Computed values

Calculations on the reaction Si(OSiH3)F2-OSiH3 + HF + H3PO4 (aq, Si-O cleavage, SiO2 cluster model) (3 further explicit waters, etchant at 1 mol/L, its parts already together, associative path) with PBE0-D3(BJ)/SMD//B3LYP-D4 (remark: this method missed its lab check) yield a Δ‡G at 25 °C (greatest increase from the reactants or any preceding local minimum) of 57.3 kJ mol⁻¹ and a base-10 logarithm of the per-bond Eyring rate in s⁻¹ at 25 °C and a pre-associated etchant concentration of 1 mol L⁻¹ of 2.8.
With ωB97M-V//ωB97X-D3(BJ), we obtain for the gas-phase dissociative ionization e⁻ + ZnEt(OSiMe3) → ZnEt⁺ + OSiMe3 + 2 e⁻ (remark: not checked against measurements) a reaction threshold energy from thermochemistry at 0 K of 11.52 eV.
Calculations on B at the Σ7 (321)[-111] symmetric tilt grain boundary in fcc Rh (most stable interstitial site, one solute atom per 0.81 nm²) with DFT (r2SCAN) (remark: this method missed its lab check) yield a solute segregation energy, referenced to an interstitial site in bulk Rh (negative values favour segregation) of -1.07 eV.
Calculations on an O atom (in ClMoO2; bonded to Mo, and to Hf of the surface) of the adsorbed product of the step N-H* + MoO2Cl2 → N-MoO2Cl* + HCl on monoclinic HfO2(001) after amination, with bridge-bonded NH2 at 3.8 nm⁻² and bridge-bonded OH at 3.8 nm⁻² (coverage 0.95 per nm²) with r²SCAN ΔSCF on r²SCAN+rVV10 geometries (remark: not checked against measurements; the surface is metastable, as it has a lower form; the product may have lower forms) yield a chemical shift ΔEb of the oxygen 1s binding energy relative to oxygen bonded to molybdenum in MoO2Cl2 vapour of -3.63 eV, an initial-state contribution to the O 1s core-level shift relative to O bonded to Mo in gas-phase MoO2Cl2 of -2.09 eV and a screening term in ΔEB(O 1s) relative to Mo-bound O in MoO2Cl2(g) of -1.54 eV.
Calculations on H_i defect in amorphous In-Ga-Zn oxide, cation ratio In:Ga:Zn = 2:2:1 (charge -1, with H bonded to In at 1.89 Å, In at 1.92 Å, and 2.62 Å from the nearest O) with DFT (r2SCAN) (remark: a learned potential made the glass; this method's wavenumbers just missed their lab check) yield a frequency of the highest harmonic H mode of 1556 cm⁻¹ and a Bader charge of H of -0.48 e.
Calculations on the gas-phase reaction CH3CH2NHCH3 → CH3CH2NH + CH3 with a collision-limit estimate on PBE0-D3(BJ) with Lindemann falloff (remark: not checked against measurements) yield a lg(k_upper / s⁻¹) at 300 °C, 100 Pa of N2 of -11.4.
With rev-vdW-DF2, we obtain for the band of the Si-O stretch of O bonded to Hf and Si (one mode per cell) at the reacting site after the step O-H* + Hf(OMe)4 → O-Hf(OMe)3* + MeOH on α-cristobalite SiO2(101) surface with 4.9 single silanol groups per nm² (1.6 nm² cell) (remark: such values missed their lab check in r2SCAN+rVV10; the product may have lower forms) a harm. freq. of 1011 cm⁻¹.
Calculations on Ta(NH) adsorbed on N-terminated ε-TaN(10-11) with optB88-vdW//rev-vdW-DF2 (remark: the same calculation in rev-vdW-DF2 missed its lab check) yield a reaction energy of formation from solid tantalum, gaseous NH3 and gaseous H2 of -0.73 eV.
With DFT (r2SCAN), we obtain for a Ga atom (bonded to 5 O; to 4 O without the defect; 3.46 Å from the defect) at interstitial H (charge -1; as a hydroxyl; nearest metals Zn at 2.4 Å, Zn at 2.5 Å, In at 2.6 Å, In at 2.6 Å and In at 2.7 Å) in amorphous In-Ga-Zn-O (In:Ga:Zn = 2:1:3) (remark: not checked against measurements; a learned potential made the glass; metals trap two of the electrons, and in HSE06 such forms are almost never as stable as charge +1; includes a lasting rearrangement of the glass; without the cell's charged background, about 0.2 eV higher per unit of positive charge; with the core hole its sign may differ) an initial-state Ga 1s core-level binding energy shift relative to the Ga average in the defect-free film of 0.09 eV and a change in the atom's initial-state Ga 1s binding energy on introducing the defect of -0.04 eV.
With hybrid DFT (HSE06), we obtain for the Si-for-C substitution in the near-interface region of the SiO2/4H-SiC(1-100) stack (0.2 Å into the amorphous SiO2 from interface 1, at a site bonded to 1 O + 3 Si) (remark: one site in one model; one charge is only metastable; includes a wider rearrangement of the stack; this method missed its lab check) a defect level (+2/+1) above EV of 4H-SiC of -0.22 eV, an EC − ε(+2/+1) of 4H-SiC of 3.35 eV, a (+2/+1) charge transition level above the VBM of amorphous SiO2 of 1.94 eV and a thermodynamic transition level (+2/+1), energy below the conduction band minimum of amorphous SiO2 of 5.54 eV.
Calculations on the reaction Mo(CH3C(CH2)(CH3)N)((CH3)3CN)(N(CH3)2)2* → Mo((CH3)3CN)(N(CH3)2)2* + CH3C(CH2)(CH3)N* on Mo(110) with harmonic transition-state theory on RPBE//rev-vdW-DF2 (remark: only an estimate, as no saddle converged) yield a log10(kf/s⁻¹) at 200 °C of 6.3, a log10(kf/s⁻¹) at 300 °C of 7.7, a log10(kf/s⁻¹) at 400 °C of 8.6 and a log10 of the reverse reaction rate per site in s⁻¹ at unit coverages and 300 °C of -13.2.
Calculations on an O atom (bonded to 3 In and 1 Ga; 2.72 Å from the defect) at interstitial H (charge -1; as a hydroxyl; nearest metals Zn at 2.3 Å, Zn at 2.4 Å, Ga at 2.5 Å, Ga at 2.6 Å and In at 2.6 Å) in amorphous In-Ga-Zn-O (In:Ga:Zn = 3:1:1) with DFT (r2SCAN) (remark: such values missed their lab check; a learned potential made the glass; it may ionize in a larger cell; metals trap two of the electrons, and in HSE06 such forms are almost never as stable as charge +1; the sign means little, as η is near 1) yield a ¹⁷O quadrupolar coupling constant C_Q of -2.34 MHz and an electric-field-gradient (EFG) asymmetry η of 0.96.
With rev-vdW-DF2//r²SCAN+rVV10, we obtain for the etch step (*Si)2(*SiCl)GeCl → the surface without it + GeCl2(g) (GeCl2 leaving, with its neighbour's Cl) on Si0.5Ge0.5(100)-(2×1) slab with every dimer atom bonded to a single Cl (at a site where one Ge atom starts bonded to Cl at 2.16, Si at 2.40, Si at 2.41, Si at 2.46 Å, 1.22 nm² cell) (remark: r2SCAN+rVV10 missed its lab check on desorption; for the first to leave a perfect terrace; one random arrangement of the alloy; other bonds change too) a ΔE to the separated products of 3.60 eV.
Calculations on the aqueous oxidation of the Si-Si bond of SiH(OH)-SiH2 in the ring SiH(OH)(SiH2)3 (a cluster model of amorphous silicon) by peracetic acid (3 further explicit waters, etchant at 1 mol/L, multistep oxidation) with ωB97M-V/SMD//B3LYP-D4 (remark: this method missed its lab check) yield a free energy of the pre-reaction complex with respect to the isolated reactants at 25 °C of 18.8 kJ mol⁻¹, a ΔG(INT) vs. separated reactants (adduct, 25 °C) of 61.0 kJ mol⁻¹, a G(TS2) − G(separated reactants) at 25 °C (TS2: Si–O formation, Si–Si and O–O cleavage) of 72.1 kJ mol⁻¹ and a relative free energy of the product complex (PC) at 25 °C, with the sum of the isolated reactants set to zero of -538.0 kJ mol⁻¹.
Calculations on the gas-phase dissociative electron attachment e⁻ + ZnFI → ZnI⁻ + F with PBE0-D3(BJ)//ωB97X-D3(BJ) (remark: not checked against measurements) yield a reaction threshold energy from thermochemistry at 0 K of 2.69 eV.
Calculations on V_O with SH added, near the amorphous Al2O3/amorphous InGaZnO4 interface (0.2 Å into the amorphous InGaZnO4 from interface 1) with DFT (r2SCAN) (remark: one site in one model; the passivant doesn't stay bonded at the defect; not checked against measurements) yield a dissociation energy into the defect plus a free SH radical (positive if bound), charge +1 conserved of 3.15 eV.